Simulation summary

Crystal; Case; Functional; Remark; Result
a-Si3N4 with 4.3 NH2/nm² and 4.3 NH/nm²; "reaction [C2H3O2]* + Hf(MeCp)2Me2 → Me* + [C2H3O2]Hf(MeCp)2Me (Hf(MeCp)2Me2 = dimethylbis(methylcyclopentadienyl)hafnium) at a full inhibitor layer of acetic acid (bound by AcOH + NH2* → C2H3O2* + NH3; 4.3 per nm²), 1.16 nm² cell, gas at 10 Pa"; transition-state theory on optB88-vdW//r2SCAN+rVV10; "not checked against measurements; its edge-sharing tetrahedra may be unusually reactive; one patch of a glass that a learned potential made; the slab has a lower form; with estimated vibrations"; "activation energy from the local Arrhenius slope for gaseous product desorption at 250 °C 1.11 eV; log10(k_des/s⁻¹) of the gaseous product at 250 °C 9.2"
amorphous SiO2 with 4.1 OH per nm²; "reaction O-H* + MoCp2H2 → O-MoH(C5H5)2* + H2 (MoCp2H2 = bis(cyclopentadienyl)dihydridomolybdenum) at a full inhibitor layer of bis(dimethylamino)dimethylsilane (bound by SiMe2(NMe2)2 + H* → SiC4H12N* + C2H7N; 2.1 per nm²), less one molecule per cell,, 1.45 nm² cell, gas at 10 Pa"; transition-state theory on ωB97M-V//r2SCAN+rVV10; "not checked against measurements; one patch of a glass that a learned potential made; the reference layer relaxed to a lower form; the slab has a lower form; with estimated vibrations"; "activation energy from the local Arrhenius slope for gaseous product desorption at 250 °C 0.00 eV; log10(k_des/s⁻¹) of the gaseous product at 250 °C 12.3"
OH-terminated amorphous Al2O3 (7.2 OH nm⁻²); "reaction [C6H5S]* + MoO2Cl2 → Cl* + [C6H5S]MoO2Cl at a full inhibitor layer of benzenethiol (bound by PhSH + OH* → C6H5S* + H2O; 2.7 per nm²), 1.11 nm² cell, gas at 10 Pa"; transition-state theory on rev-vdW-DF2//r2SCAN+rVV10; "not checked against measurements; one patch of a glass that a learned potential made; the slab has a lower form; with estimated vibrations"; "activation energy from the local Arrhenius slope for gaseous product desorption at 400 °C 0.82 eV; log10(k_des/s⁻¹) of the gaseous product at 400 °C 12.2"
hydroxylated m-ZrO2(-111) with 4.5 bridging OH/nm²; reaction OH* + EtOH → OEt* + H2O (EtOH = ethanol), 1.33 nm² cell, gas at 10 Pa; transition-state theory on r2SCAN+rVV10; "not checked against measurements; an upper limit"; "activation energy from the local Arrhenius slope for gaseous product desorption at 250 °C 1.24 eV; log10 A (s⁻¹) for desorption of the gaseous product at 250 °C 16.9; log10(k_des/s⁻¹) of the gaseous product at 250 °C 4.9"
OH-terminated amorphous TiO2 (4.1 OH nm⁻²); "reaction C6H6N* + H2O → aniline + OH* at a full inhibitor layer of aniline (bound by aniline + OH* → C6H6N* + H2O; 2.7 per nm²), 1.46 nm² cell, gas at 10 Pa"; transition-state theory on HSE06-D3(BJ)//r2SCAN+rVV10; "r2SCAN+rVV10 missed its lab check on layers' densities and losses; one patch of a glass that a learned potential made"; "activation energy from the local Arrhenius slope for gaseous product desorption at 250 °C 0.84 eV; log10(k_des/s⁻¹) of the gaseous product at 250 °C 10.0"
amorphous Ta2O5 with 4.7 OH per nm²; reaction O-H* + Hf(NMe2)4 → O-Hf(NMe2)3* + HNMe2 (Hf(NMe2)4 = tetrakis(dimethylamido)hafnium), 1.27 nm² cell, gas at 10 Pa; transition-state theory on r2SCAN+rVV10; "not checked against measurements; an upper limit; one patch of a glass that a learned potential made; the slab has a lower form; with estimated vibrations"; "activation energy from the local Arrhenius slope for gaseous product desorption at 250 °C 0.57 eV; log10 A (s⁻¹) for desorption of the gaseous product at 250 °C 18.3; log10(k_des/s⁻¹) of the gaseous product at 250 °C 12.8"
OH-terminated amorphous HfO2 (6.7 OH nm⁻²); reaction O-H* + HfCl4 → O-HfCl3* + HCl, 1.19 nm² cell, gas at 10 Pa; transition-state theory on HSE06-D3(BJ)//r2SCAN+rVV10; "not checked against measurements; one patch of a glass that a learned potential made"; "activation energy from the local Arrhenius slope for gaseous product desorption at 250 °C 0.15 eV; log10(k_des/s⁻¹) of the gaseous product at 250 °C 12.8"
(3 NH2 + 1 NH3) per 4 top Al atoms on AlN(0001); reaction Ru(tmm)(CO)3 → Ru(tmm)(CO)2* + CO (Ru(tmm)(CO)3 = tricarbonyl(trimethylenemethane)ruthenium), 1.00 nm² cell, gas at 10 Pa; transition-state theory on ωB97M-V//r2SCAN+rVV10; "not checked against measurements; the polar slab has an unscreened field"; "activation energy from the local Arrhenius slope for gaseous product desorption at 250 °C 0.09 eV; log10(k_des/s⁻¹) of the gaseous product at 250 °C 12.7"
TiN(111) with a full monolayer of O at the next-layer N lattice sites and 1/3 ML H bonded to O; reaction OH* + AcOH → OAc* + H2O (AcOH = acetic acid), 0.93 nm² cell, gas at 10 Pa; transition-state theory on rev-vdW-DF2//r2SCAN+rVV10; not checked against measurements; "activation energy from the local Arrhenius slope for gaseous product desorption at 250 °C 0.65 eV; log10(k_des/s⁻¹) of the gaseous product at 250 °C 9.3"
bare Mo(110); "reaction C4H9S* + H2O → BuSH + OH* at a full inhibitor layer of butanethiol (bound by BuSH → C4H9S* + ½ H2; 5.9 per nm²), 1.54 nm² cell, gas at 10 Pa"; transition-state theory on r2SCAN+rVV10; this method missed its lab check on layers' densities and losses; "activation energy from the local Arrhenius slope for gaseous product desorption at 250 °C 1.28 eV; log10 A (s⁻¹) for desorption of the gaseous product at 250 °C 19.4; log10(k_des/s⁻¹) of the gaseous product at 250 °C 7.1"
Cu2O(100) slab with 5.6 bridge-bonded OH per nm² (native Cu oxide model); reaction O-H* + Mo(MeCp)(CO)2(NO) → O-Mo(CO)2(NO)* + MeCpH (Mo(MeCp)(CO)2(NO) = dicarbonyl(methylcyclopentadienyl)(nitrosyl)molybdenum), 1.43 nm² cell, gas at 10 Pa; transition-state theory on r2SCAN+rVV10; not checked against measurements; "activation energy from the local Arrhenius slope for gaseous product desorption at 250 °C 0.56 eV; log10 A (s⁻¹) for desorption of the gaseous product at 250 °C 18.2; log10(k_des/s⁻¹) of the gaseous product at 250 °C 12.8"
amorphous MoO3 with 4.1 OH per nm² (a model of molybdenum's native oxide); reaction O-H* + Hf(OtBu)4 → O-Hf(OtBu)3* + tBuOH (Hf(OtBu)4 = tetrakis(tert-butoxo)hafnium), 1.46 nm² cell, gas at 10 Pa; transition-state theory on rev-vdW-DF2//r2SCAN+rVV10; "not checked against measurements; a structure isn't fully relaxed; an upper limit; one patch of a glass that a learned potential made; with estimated vibrations"; "activation energy from the local Arrhenius slope for gaseous product desorption at 250 °C 0.56 eV; log10(k_des/s⁻¹) of the gaseous product at 250 °C 8.1"